Computed values

Calculations on decohesion at a (111) layer of tin atoms substituting for copper in cubic Cu (Fm-3m) (Sn coverage 4.52 atoms nm⁻² or 1 per 4 primitive 1×1 cells, no net cell charge, cleavage through a 2.06 Å interlayer gap) with r2SCAN meta-GGA (remark: not checked against measurements) yield an ideal work of separation to form two relaxed surfaces of 1.967 J/m2. With RPBE on rescaled r2SCAN geometries, we obtain for mode I cleavage on (311) in cubic TiN (Fm-3m) (cleaved between atomic layers 0.64 Å apart, one surface N-terminated and the other Ti-terminated) (remark: not checked against measurements) an ideal work of separation to form two surfaces relaxed with (1×1) periodicity of 4.24 J/m2, an unrelaxed work of separation (both surfaces combined) of 5.70 J/m2 and a critical stress σ_c for rigid cleavage, estimated at the r²SCAN peak-stress opening of 38.2 GPa. Calculations on cleavage on the (211) plane of Al (Fm-3m) (cut between atomic planes 0.81 Å apart) with r2SCAN meta-GGA (remark: not checked against measurements) yield an ideal work of separation to form two surfaces relaxed with (1×1) periodicity of 2.20 J/m2, an unrelaxed work of separation (both surfaces combined) of 2.24 J/m2, a theoretical cohesive strength for rigid-block separation of 14.2 GPa, a critical opening δ_c at peak cohesive stress of 0.54 Å and a rigid separation energy per cut bond of 0.27 eV. Calculations on decohesion at a (0001) layer of silicon atoms substituting for ruthenium in hexagonal Ru (P6₃/mmc) (Si coverage 3.95 atoms nm⁻² or 1 per 4 primitive 1×1 cells, no net cell charge, cleavage through a 2.13 Å interlayer gap) with r2SCAN meta-GGA (remark: not checked against measurements) yield an ideal work of separation to form two relaxed surfaces of 5.10 J/m2. Calculations on decohesion at a (0001) layer of lithium atoms substituting for cobalt in hexagonal Co (P6₃/mmc) (Li coverage 4.78 atoms nm⁻² or 1 per 4 primitive 1×1 cells, no net cell charge, cleavage through a 1.98 Å interlayer gap) with r2SCAN+rVV10 on rescaled PBEsol geometries (remark: not checked against measurements) yield an ideal work of separation to form two relaxed surfaces of 4.31 J/m2. Calculations on mode I cleavage on (100) in cubic ZrC (Fm-3m) (interlayer spacing 2.36 Å at the cut, mixed Zr/C termination on both faces) with r2SCAN+rVV10 on r2SCAN geometries (remark: not checked against measurements) yield an ideal work of separation to form two surfaces relaxed with (1×1) periodicity of 3.94 J/m2, an unrelaxed work of separation (both surfaces combined) of 4.10 J/m2 and a critical stress σ_c for rigid cleavage, estimated at the r²SCAN peak-stress opening of 28.1 GPa. Calculations on cleavage on the (10-11) plane of Be (P63/mmc) (cut between atomic planes 1.43 Å apart) with r2SCAN meta-GGA (remark: not checked against measurements) yield an ideal work of separation to form two surfaces relaxed with (1×1) periodicity of 3.89 J/m2, an unrelaxed work of separation (both surfaces combined) of 4.00 J/m2, a theoretical cohesive strength for rigid-block separation of 37.8 GPa, a critical opening δ_c at peak cohesive stress of 0.6 Å and a rigid separation energy per cut bond of 0.33 eV. Calculations on cleavage on the (210) plane of Si (Fd-3m) (cut between atomic planes 0.61 Å apart) with r2SCAN+rVV10 on r2SCAN geometries (remark: not checked against measurements) yield an ideal work of separation to form two surfaces relaxed with (1×1) periodicity of 3.67 J/m2, an unrelaxed work of separation (both surfaces combined) of 4.76 J/m2 and a critical stress σ_c for rigid cleavage, estimated at the r²SCAN peak-stress opening of 31.0 GPa. With PBEsol on rescaled r2SCAN geometries, we obtain for cleavage on the (111) plane of C (Fd-3m) (cut between atomic planes 1.54 Å apart, reconstructed in a cell of 2.52 × 4.36 Å) (remark: not checked against measurements; may be of another magnetic state) an ideal work of separation to form two relaxed surfaces in the most favorable configuration found with r2SCAN of 7.57 J/m2. With PBEsol on rescaled r2SCAN geometries, we obtain for mode I cleavage on (111) in cubic Al₃Sc (Pm-3m) (L12 structure, cut between atomic planes 2.36 Å apart, with Al and Sc outermost on both sides) (remark: not checked against measurements) an ideal work of separation to form two surfaces relaxed with (1×1) periodicity of 2.80 J/m2, an unrelaxed work of separation (both surfaces combined) of 2.93 J/m2 and a critical stress σ_c for rigid cleavage, estimated at the r²SCAN peak-stress opening of 18.8 GPa. With r2SCAN meta-GGA, we obtain for cleavage on the (112) plane of MoSi2 (I4/mmm) (C11b structure, cut between atomic planes 0.67 Å apart, with Si outermost on both sides) (remark: not checked against measurements) an ideal work of separation to form two surfaces relaxed with (1×1) periodicity of 5.08 J/m2, an unrelaxed work of separation (both surfaces combined) of 5.64 J/m2, a theoretical cohesive strength for rigid-block separation of 42.6 GPa, a critical opening δ_c at peak cohesive stress of 0.67 Å and a rigid separation energy per cut bond of 0.72 eV. With r2SCAN meta-GGA, we obtain for mode I cleavage on (211) in cubic MgO (Fm-3m) (interlayer spacing 0.86 Å at the cut, mixed Mg/O termination on both faces) (remark: not checked against measurements) an ideal work of separation to form two surfaces relaxed with (1×1) periodicity of 6.28 J/m2, an unrelaxed work of separation (both surfaces combined) of 8.76 J/m2, a theoretical cohesive strength for rigid-block separation of 49.3 GPa, a critical opening δ_c at peak cohesive stress of 0.71 Å and a rigid separation energy per cut bond of 1.47 eV.